Computed values

At the DFT (LDA) level, iron on the tantalum site (FeTa) (site 2 of 2) in 4H(b)-TaSe2 (sublattice concentration 1/12) (remark: doubtful: it includes the strain energy of another functional's geometry) shows a substitution energy of 1.30 eV.

At the HISS level, BiAsS3(010) surface (Pnma, orthorhombic) (5.7 Å slab) shows a theoretical lowest direct band-gap energy E_dir of 2.007 eV.

At the DFT (PBEsol) level, In4AlP2As3 (Cm, monoclinic) shows a minimum optical phonon frequency ω_min at the Γ point (imaginary modes negative) of 47.00 cm-1.

According to DFT (r2SCAN), double perovskite Ca2FeReO6(010) surface (8.3 Å slab) (remark: doubtful) has an E_vac − E_VBM of 4.34 eV.

According to DFT (r2SCAN), TaW3B4 (Cm, monoclinic) has a mean W–neighbor distance (7 nearest neighbors) of 2.370 Å and a mean Ta–neighbor distance (7 nearest neighbors) of 2.383 Å.

According to BLYP, Y8As3PS3 (R-3m, rhombohedral) has a D(E) averaged from about 0.4 eV below to about 0.4 eV above E_F of 0.390 states/eV per atom.

At the MS-B86bl level, a sheet of ZrTeS4 (C2/m) (1 layer) shows an E_vac − E_CBM of 4.51 eV.

According to DFT (r2SCAN), the (100) surface of CaAu2GaAl (P4/nmm) (8.6 Å film) (remark: doubtful) has a D(E) averaged from about 0.2 eV below to about 0.2 eV above E_F of 0.359 states/eV per atom.

According to PET-OMat-S (machine-learned potential), Fe3RhCo2 (P4/mmm) (remark: without LO-TO splitting) has a highest-frequency Γ mode without LO–TO splitting of 268 cm-1.

At the TM level, ScCl (R-3m) shows a theoretical band gap of 0.00 eV.

According to DFT (PBEsol), a neutral iodine vacancy defect (Va_I) in CsVI3 (P6_3/mmc, hexagonal) (periodic cell with 30 atoms) (remark: not the ground state) has a theoretical largest energy gap near the Fermi level of 0.288 eV and a theoretical energy gap between occupied and unoccupied states of 0.288 eV.

At the DFT (PBEsol) level, Cr2Pd3Pt3 (Fmmm, orthorhombic) shows a total magnetic moment per atom of 0.64 μ_B/atom.

At the DFT (r2SCAN) level, a neutral silicon vacancy defect (VSi) in SrRh2SiAs (I4mm, tetragonal) (periodic cell with 25 atoms) shows a D(E) averaged from about 0.4 eV below to about 0.4 eV above E_F of 0.426 states/eV per atom.

At the DFT (r2SCAN) level, copper on the vanadium site (Cu_V) in B2 VRu (Pm-3m, cubic) (Cu doping level: 12.5%) shows a D(E) averaged from about 0.4 eV below to about 0.4 eV above E_F of 1.089 states/eV per atom.

According to r2SCAN+rVV10, bromine on the sulfur site (BrS) (4-fold site) in BaCo2S3 (Cmcm, orthorhombic) (sublattice concentration 1/12) has a D(E) averaged from about 0.4 eV below to about 0.4 eV above E_F of 0.456 states/eV per atom, a spin polarisation of the electronic states near the Fermi level of -11.59 %, a net spin magnetization integrated over the cell of 18.78 Bohr magnetons and a maximum spin magnetic moment on a single atom of 2.115 Bohr magnetons.

At the DFT (r2SCAN) level, the (11-20) surface of FrLuSe2 (R-3m) (10.3 Å film) shows an E_vac − E_CBM of 1.96 eV.

According to DFT (r2SCAN), CaPd4Bi2(100) surface (P4_2/mnm, tetragonal) (12.0 Å slab) has a D(E) averaged from about 0.2 eV below to about 0.2 eV above E_F of 0.591 states/eV per atom.

According to WC, a neutral lutetium vacancy defect (VLu) in LuH2O2Cl (P2_1/m, monoclinic) (supercell size: 24 atoms, reference: pure elements) (remark: doubtful: it includes the strain energy of another functional's geometry) has a formation energy of 13.47 eV.

According to DFT (r2SCAN), cesium on the rubidium site (CsRb) in RbKPb2As2 (P3m1, trigonal) (sublattice concentration 1/4) has a unit-cell edge length a of 4.333 Å, a unit-cell parameter c of 12.86 Å, an average distance from the dopant site to its 3 nearest neighbors of 3.466 Å and a relative change in volume per atom of 1.033 %.

According to DFT (r2SCAN), Ti6Ir7Al16 (Fm-3m, cubic) has a unit-cell edge length a of 12.08 Å.

According to DFT (PBEsol), NiCu8 (I4/mmm, tetragonal) has a bulk elastic modulus of 176 GPa.

At the rMS-RPBEl level, Ti2NbRh3(110) surface (P4/mmm, tetragonal) (8.2 Å slab) (remark: doubtful: it includes the strain energy of another functional's geometry) shows a surface formation energy of 2.05 J/m^2.

According to rev-vdW-DF2, magnesium on the indium site (MgIn) (site 2 of 2) in In3Te4 (R-3m, rhombohedral) (sublattice concentration 1/12) (remark: doubtful: it includes the strain energy of another functional's geometry) has a substitution energy of -0.66 eV.

According to DFT (LDA), PdAuNiSn2 (P3m1, trigonal) has a D(E) averaged from about 0.2 eV below to about 0.2 eV above E_F of 0.392 states/eV per atom.

According to hybrid DFT (HSE06), the (100) surface of Hf2TiN3 (P21/m) (5.4 Å film) (remark: doubtful: it includes the strain energy of another functional's geometry) has a surface formation energy of 2.62 J/m^2.

At the DFT (PBEsol) level, Sr2ZnO3(001) surface (C2/c, monoclinic) (5.9 Å slab) shows a surface formation energy of 1.05 J/m^2.

According to DFT (r2SCAN), lead on the bismuth site (PbBi) in MoBiF6 (R-3, rhombohedral) (sublattice concentration 1/4) has a unit-cell parameter c of 15.54 Å and an average distance from the dopant site to its 6 nearest neighbors of 2.447 Å.

According to DFT (r2SCAN), a neutral Ni vacancy in LiScNiSi (F-43m) (32-atom cell) has a theoretical largest energy gap near the Fermi level of 0.419 eV and a theoretical energy gap between occupied and unoccupied states of 0.419 eV.

According to DFT (LDA), neutral interstitial selenium (Se_i) in Co5Se8 (I-4m2, tetragonal) (26-atom cell, Co-rich growth conditions) (remark: doubtful: it includes the strain energy of another functional's geometry) has a formation energy of 1.97 eV.

At the DFT (r2SCAN) level, selenium on the nitrogen site (SeN) in 3R beta-CuCNS (sublattice concentration 1/13) shows a substitution energy of 3.10 eV.

At the DFT (r2SCAN) level, CoRuP2 (P21/m) shows a formation energy of -0.56 eV/atom.

According to SCAN, tin on the indium site (SnIn) in ZrNi4In (F-43m, cubic) (Sn doping level: 25%) has a D(E) averaged from about 0.4 eV below to about 0.4 eV above E_F of 0.798 states/eV per atom.